Calculated properties

Formula & Space group & System & Functional & Remark & Result \\
\hline
monoclinic Ta2VCo2Mo & No. 12 & - & r²SCAN & - & DOS within ~0.2 eV of E_F 1.181 states/eV per atom \\
monoclinic Ag2PtCuAl2 & No. 5 & - & AM05 & - & DOS within ~0.2 eV of E_F 0.310 states/eV per atom \\
tetragonal CaAg2Si2 & No. 139 & - & HSE & - & DOS within ~0.2 eV of E_F 0.252 states/eV per atom \\
tetragonal La2Ni2AlSi & No. 99 & - & HSE & - & DOS within ~0.2 eV of E_F 0.452 states/eV per atom; Voigt–Reuss–Hill shear modulus 23.58 GPa; modulus of elasticity (Hill average) 61.89 GPa; elastic modulus C11 135.1 GPa; elastic modulus C12 37.27 GPa; elastic modulus C13 37.54 GPa \\
rhombohedral In4NP3 & No. 160 & - & r2SCAN+SOC & doubtful: the average over energy may be far from the value at the Fermi level itself, and can even change the other way & DOS within ~0.2 eV of E_F 0.044 states/eV per atom \\
B3GaSb4 & P3m1 & - & DFT-LDA & - & DOS within ~0.2 eV of E_F 0.146 states/eV per atom \\
rhombohedral NbZrCN & No. 160 & - & r2SCAN+rVV10 & - & DOS within ~0.2 eV of E_F 0.329 states/eV per atom; mean carrier speed at the Fermi energy 6.692 10⁵ m/s \\
tetragonal Ca3Ag2Al & No. 123 & - & AM05 & - & DOS within ~0.2 eV of E_F 0.656 states/eV per atom \\
orthorhombic TiAuAl & No. 71 & - & HSE & - & DOS within ~0.2 eV of E_F 0.606 states/eV per atom \\
TiCu2Si & P4/mmm & - & r²SCAN & - & DOS within ~0.2 eV of E_F 0.574 states/eV per atom; mean carrier speed at the Fermi energy 3.825 10⁵ m/s; polarization-averaged intraband plasma energy 4.659 eV; ω_p (basal plane) 4.759 eV; intraband plasma energy for polarisation parallel to the c axis 4.452 eV; directionally averaged resistivity–mean free path product 10.81 10⁻¹⁶ Ω m² \\
tetragonal BaRhGe3 & No. 107 & - & HSE & - & DOS within ~0.2 eV of E_F 0.316 states/eV per atom \\
LaOsSi3 & I4mm & - & LAK & - & DOS within ~0.2 eV of E_F 0.360 states/eV per atom \\
tetragonal CaTaIr & No. 129 & on the lattice of CaHfIr & DFT-LDA & - & DOS within ~0.2 eV of E_F 0.664 states/eV per atom \\
hexagonal Ca3Zn & No. 187 & - & LDA (VWN) & - & DOS within ~0.2 eV of E_F 1.185 states/eV per atom \\
cubic V3PtN & No. 221 & - & DFT-LDA & - & DOS within ~0.2 eV of E_F 0.938 states/eV per atom \\
monoclinic In2AlGaN3Sb & No. 8 & - & rMGGAC & doubtful & DOS within ~0.2 eV of E_F 0.211 states/eV per atom \\
trigonal In2Bi2S5 & No. 164 & - & DFT-LDA & - & DOS within ~0.2 eV of E_F 0.230 states/eV per atom \\
orthorhombic TiPdSi2 & No. 31 & - & r2SCAN-L & - & DOS within ~0.2 eV of E_F 0.420 states/eV per atom \\
hexagonal Ti2AgPdGa2 & No. 187 & - & TM & - & DOS within ~0.2 eV of E_F 0.767 states/eV per atom \\
tetragonal Gd2ScInO & No. 123 & - & GGA-PBEsol & not the ground state; doubtful & DOS within ~0.2 eV of E_F 0.879 states/eV per atom \\
hexagonal Hf4ZnGaN2 & No. 187 & - & rVV10 & - & DOS within ~0.2 eV of E_F 0.316 states/eV per atom \\
ZrTiRu2N4 & Pmmm & - & AM05 & - & DOS within ~0.2 eV of E_F 0.814 states/eV per atom; maximum local spin moment 0.000 Bohr magnetons \\
Mg2LaZn4 & I4/mmm & - & vdW-DF3-opt2 & - & DOS within ~0.2 eV of E_F 0.446 states/eV per atom \\
hafnium indium carbide MAX phase & No. 194 & - & DFT-LDA & - & DOS within ~0.2 eV of E_F 0.241 states/eV per atom \\
orthorhombic HgSnSe & No. 67 & +2% biaxial strain in the (001) plane & DFT-LDA & - & DOS within ~0.2 eV of E_F 0.125 states/eV per atom; mean biaxial stress (tension positive) 2.481 GPa \\
Ni2AuCd & P4/mmm & - & GGA-PBEsol & doubtful: the average over energy may be far from the value at the Fermi level itself, and can even change the other way & DOS within ~0.2 eV of E_F 0.887 states/eV per atom \\
AgNi2Ga & P4/mmm & - & HISS & - & DOS within ~0.2 eV of E_F 0.201 states/eV per atom \\
monoclinic Ti2CrMn2Fe & No. 12 & on the lattice of Zr2CrMn2Fe & EV93 & doubtful & DOS within ~0.2 eV of E_F 0.998 states/eV per atom; spin polarization near E_F 10.38 %; maximum local spin moment 2.767 Bohr magnetons \\
monoclinic In2AlSb3 & No. 8 & - & HSE & - & DOS within ~0.2 eV of E_F 0.325 states/eV per atom \\
tetragonal Ti3Co2Ga & No. 123 & - & MS-B86bl & - & DOS within ~0.2 eV of E_F 0.934 states/eV per atom \\
tetragonal vanadium diantimonide (VSb2) & No. 140 & - & MS-B86bl & - & DOS within ~0.2 eV of E_F 0.692 states/eV per atom \\
cubic Co2ZnSn & No. 225 & +2.4% biaxial strain in the (110) plane & PBEsol+SOC & - & DOS within ~0.2 eV of E_F 0.679 states/eV per atom; maximum local spin moment 0.256 Bohr magnetons; largest orbital moment magnitude on any atom 0.011 Bohr magnetons \\